- clean (0001) surface of cobalt, reaction CoCp2 → Co(C5H5)* + C5H5* (CoCp2 = bis(cyclopentadienyl)cobalt) at a full inhibitor layer of butanethiol (bound by BuSH → C4H9S* + ½ H2; 6.1 per nm²), less one molecule per cell,, lateral cell area 1.47 nm², under 10 Pa of gas: transition-state theory on optB88-vdW//r2SCAN+rVV10 (remark: not checked against measurements; a surface atom is drawn up, over an unknown barrier; from a constrained structure, not a true saddle; its electronic state is in doubt; the final products' energy is unknown; the inhibitors move aside, over an unknown barrier; with estimated vibrations) log10 of the net turnover frequency in s⁻¹ at 150 °C, neglecting competing reactions -45.1, log10 of the net turnover frequency in s⁻¹ at 250 °C, neglecting competing reactions -36.7, log10 of the net turnover frequency in s⁻¹ at 350 °C, neglecting competing reactions -31.0
- clean (0001) surface of ruthenium, reaction Hf(NMe2)4 → Hf(NMe2)3* + NMe2* (Hf(NMe2)4 = tetrakis(dimethylamido)hafnium) at a full inhibitor layer of phenol (bound by phenol → C6H5O* + ½ H2; 2.5 per nm²), less one molecule per cell,, lateral cell area 1.57 nm², under 10 Pa of gas: transition-state theory on optB88-vdW//r2SCAN+rVV10 (remark: not checked against measurements; the inhibitors move aside, over an unknown barrier; with estimated vibrations) log10 of the net turnover frequency in s⁻¹ at 150 °C, neglecting competing reactions -3.9, log10 of the net turnover frequency in s⁻¹ at 250 °C, neglecting competing reactions -4.4, log10 of the net turnover frequency in s⁻¹ at 350 °C, neglecting competing reactions -4.7
- TiN(111) with θ(O) = 1 at the next N sites and θ(H) = 1/3 on top of the O, reaction C5H13O3Si* + H2 → C5H14O3Si + H* at a full inhibitor layer of trimethoxy(propyl)silane (bound by Si(nPr)(OMe)3 + H* → SiC5H13O2* + CH4O; 1.8 per nm²), lateral cell area 1.62 nm², under 10 Pa of gas: transition-state theory on rev-vdW-DF2//r2SCAN+rVV10 (remark: r2SCAN+rVV10 missed its lab check on layers' densities and losses) log10 of the net turnover frequency in s⁻¹ at 150 °C, neglecting competing reactions -26.7, log10 of the net turnover frequency in s⁻¹ at 250 °C, neglecting competing reactions -21.1, log10 of the net turnover frequency in s⁻¹ at 350 °C, neglecting competing reactions -17.3, log10 of the net turnover frequency in s⁻¹ at 450 °C, neglecting competing reactions -14.5
- amorphous SiO₂ with 4.1 OH per 100 Å² of surface, reaction [C6H6O3P]* + Ru(tmm)(CO)3 → [C6H6O3P]Ru(tmm)(CO)2* + CO (Ru(tmm)(CO)3 = tricarbonyl(trimethylenemethane)ruthenium) at a full inhibitor layer of phenylphosphonic acid (bound by PhPO3H2 + OH* → PC6H6O3* + H2O; 3.4 per nm²), less one molecule per cell,, lateral cell area 1.45 nm², under 10 Pa of gas: transition-state theory on ωB97M-V//r2SCAN+rVV10 (remark: not checked against measurements; an unconfirmed saddle; one patch of a glass that a learned potential made; the slab has a lower form; with estimated vibrations) log10 of the net turnover frequency in s⁻¹ at 150 °C, neglecting competing reactions -10.8, log10 of the net turnover frequency in s⁻¹ at 250 °C, neglecting competing reactions -8.8, log10 of the net turnover frequency in s⁻¹ at 350 °C, neglecting competing reactions -7.5
- amorphous HfO₂ with 6.7 OH per 100 Å² of surface, reaction O-H* + GaMe3 → O-GaMe2* + CH4 (GaMe3 = trimethylgallium) at a full inhibitor layer of (dimethylamino)trimethylsilane (bound by SiMe3(NMe2) + H* → SiC3H9* + C2H7N; 2.5 per nm²), lateral cell area 1.19 nm², under 10 Pa of gas: transition-state theory on rev-vdW-DF2//r2SCAN+rVV10 (remark: not checked against measurements; one patch of a glass that a learned potential made; with estimated vibrations) log10 of the net turnover frequency in s⁻¹ at 150 °C, neglecting competing reactions -4.6, log10 of the net turnover frequency in s⁻¹ at 250 °C, neglecting competing reactions -4.4, log10 of the net turnover frequency in s⁻¹ at 350 °C, neglecting competing reactions -4.2
- clean (111) surface of platinum, reaction Hf(NMe2)4 → C8H23HfN4* + H* (by C-H scission; Hf(NMe2)4 = tetrakis(dimethylamido)hafnium) at a full inhibitor layer of butylphosphonic acid (bound by BuPO3H2 → PC4H10O3* + ½ H2; 4.8 per nm²), lateral cell area 1.67 nm², under 10 Pa of gas: transition-state theory on rev-vdW-DF2//r2SCAN+rVV10 (remark: not checked against measurements; from a constrained structure, not a true saddle; its electronic state is in doubt; other bonds change too; the final products' energy is unknown; with estimated vibrations) log10 of the net turnover frequency in s⁻¹ at 150 °C, neglecting competing reactions -72.7, log10 of the net turnover frequency in s⁻¹ at 250 °C, neglecting competing reactions -60.0, log10 of the net turnover frequency in s⁻¹ at 350 °C, neglecting competing reactions -51.3
- bare Cu(111), reaction [C3H7O]* + Ru(EtCp)2 → EtCp* + [C3H7O]Ru(EtCp) (Ru(EtCp)2 = bis(ethylcyclopentadienyl)ruthenium) at a full inhibitor layer of isopropanol (bound by iPrOH → C3H7O* + ½ H2; 3.4 per nm²), 1.48 nm² cell, gas at 10 Pa: transition-state theory on rev-vdW-DF2//r2SCAN+rVV10 (remark: not checked against measurements; a lower path may exist; an inhibitor lifts off the surface, over an unknown barrier; from a constrained structure, not a true saddle; includes a rearrangement of the surface; the products lie above the transition state; the top may be a constrained point on the way into the layer; with estimated vibrations) log10 of the net turnover frequency in s⁻¹ at 150 °C, neglecting competing reactions -24.7, log10 of the net turnover frequency in s⁻¹ at 250 °C, neglecting competing reactions -19.3, log10 of the net turnover frequency in s⁻¹ at 350 °C, neglecting competing reactions -15.7
- bare W(110), reaction C2H5S* + H2O → C2H6S + OH* at a full inhibitor layer of diethyl sulfide (bound by Et2S → C2H5S* + C2H5*; 2.7 per nm²), 1.48 nm² cell, gas at 10 Pa: transition-state theory on rev-vdW-DF2//r2SCAN+rVV10 (remark: r2SCAN+rVV10 missed its lab check on layers' densities and losses; the loss may only thin the layer; the reference surface relaxed to a lower form) log10 of the net turnover frequency in s⁻¹ at 150 °C, neglecting competing reactions -13.3, log10 of the net turnover frequency in s⁻¹ at 250 °C, neglecting competing reactions -9.7, log10 of the net turnover frequency in s⁻¹ at 350 °C, neglecting competing reactions -7.3, log10 of the net turnover frequency in s⁻¹ at 450 °C, neglecting competing reactions -5.6
- amorphous Si3N4 with 4.3 NH2 and 4.3 NH per nm², reaction N-H* + Hf(NMe2)4 → N-Hf(NMe2)3* + HNMe2 (Hf(NMe2)4 = tetrakis(dimethylamido)hafnium) at a full inhibitor layer of benzoic acid (bound by PhCOOH + NH2* → C7H5O2* + NH3; 4.3 per nm²), less one molecule per cell,, 1.16 nm² cell, gas at 10 Pa: transition-state theory on r2SCAN+rVV10 (remark: not checked against measurements; a higher saddle may lie on the way; its edge-sharing tetrahedra may be unusually reactive; one patch of a glass that a learned potential made; the slab has a lower form; with estimated vibrations) log10 of the net turnover frequency in s⁻¹ at 150 °C, neglecting competing reactions -41.3, log10 of the net turnover frequency in s⁻¹ at 250 °C, neglecting competing reactions -34.7, log10 of the net turnover frequency in s⁻¹ at 350 °C, neglecting competing reactions -30.2
- clean (110) surface of molybdenum, reaction Hf(MeCp)2Me2 → Hf(MeCp)Me2* + MeCp* (Hf(MeCp)2Me2 = dimethylbis(methylcyclopentadienyl)hafnium), lateral cell area 1.12 nm², under 10 Pa of gas: transition-state theory on rev-vdW-DF2//r2SCAN+rVV10 (remark: this method missed its lab check on sticking probabilities; a higher saddle may lie on the way; crowded by its periodic images; the adsorbed molecule has a nearly broken bond; the saddle covers only part of the step; the saddle may be that of another motion; with estimated vibrations) log10 of the net turnover frequency in s⁻¹ at 150 °C, neglecting competing reactions 4.1, log10 of the net turnover frequency in s⁻¹ at 250 °C, neglecting competing reactions 4.1, log10 of the net turnover frequency in s⁻¹ at 350 °C, neglecting competing reactions 4.0, log10 of the net turnover frequency in s⁻¹ at 450 °C, neglecting competing reactions 4.0
- a-Al₂O₃ surface covered with fluorine at 7.2 atoms/nm², reaction F* + Hf(MeCp)2Me(OMe) → Me* + Hf(MeCp)2F(OMe) (Hf(MeCp)2Me(OMe) = methoxo(methyl)bis(methylcyclopentadienyl)hafnium), lateral cell area 2.22 nm², under 10 Pa of gas: transition-state theory on HSE06-D3(BJ)//r2SCAN+rVV10 (remark: r2SCAN+rVV10 missed its lab check on sticking probabilities; a lower path may exist; an unconfirmed saddle; one patch of a glass that a learned potential made; other bonds change too; the slab has a lower form; with estimated vibrations) log10 of the net turnover frequency in s⁻¹ at 150 °C, neglecting competing reactions -6.9, log10 of the net turnover frequency in s⁻¹ at 250 °C, neglecting competing reactions -3.2, log10 of the net turnover frequency in s⁻¹ at 350 °C, neglecting competing reactions -0.8, log10 of the net turnover frequency in s⁻¹ at 450 °C, neglecting competing reactions -0.5